When the band of the Hf-C stretch of CH3 bonded to Hf (mixed with the Hf-O stretch of O bonded to C and Hf; one mode per cell) at the reacting site after the step O-H* + Hf(MeCp)2Me(OMe) → O-Hf(MeCp)Me(OMe)* + MeCpH on α-cristobalite SiO2(101) slab bearing 4.9 single silanols (≡Si-OH) per square nanometer of surface (1.6 nm² cell) is calculated with rev-vdW-DF2 (remark: such values missed their lab check in r2SCAN+rVV10; the product may have lower forms), the wave number (harmonic) is 477 cm-1.

When the band of the rock of CH3 bonded to N (the 3rd highest in wavenumber of 3 such; 4 modes per cell) at the reacting site before the step N-Hf(NH2)(NMe2)2* + NH3 → N-Hf(NH2)2(NMe2)* + HNMe2 (earlier: Hf(NMe2)4 binds at N-H and loses NMe2 as HNMe2, then NH3 replaces the grafted group's NMe2 with NH2, releasing HNMe2) on β-Si3N4(0001) covered with NH2 (6.0 nm⁻²) and NH (6.0 nm⁻²) (1.5 nm² cell) is calculated with r²SCAN+rVV10 (remark: such values missed their lab check in r2SCAN+rVV10), the intensity-weighted average harmonic wavenumber is 1078 cm-1 and the ν̃_harm with H replaced by ²H is 830 cm-1.